1. orthorhombic ordered CdS0.5Se0.5 in Amm2, #38: rev-vdW-DF2 heat of formation -0.43 eV/atom
2. orthorhombic LaO6Pb2Ta in Amm2, #38: DFT-PBE heat of formation -2.25 eV/atom
3. V3Mn3Sn2 in Pm: DFT (LDA) (remark: doubtful: it includes the strain energy of another functional's geometry) heat of formation -0.02 eV/atom
4. hexagonal AlAu2Sn in P-6m2, #187: DFT-PBEsol heat of formation -0.26 eV/atom
5. tetragonal O6Pb2SnTi in I4mm, #107: DFT-PBEsol heat of formation -1.94 eV/atom
6. Ga3AlO6 in R32: SevenNet-l3i5 (machine-learned potential) heat of formation -2.11 eV/atom
7. rock-salt NaCl in Fm-3m, #225: RPBE heat of formation -1.93 eV/atom; vs experiment: formation enthalpy = -411 kJ/mol (298 K, bomb calorimetry)
8. rhombohedral BaHf2O6Sr in R3m, #160: DFT-PBEsol (remark: doubtful) heat of formation -3.49 eV/atom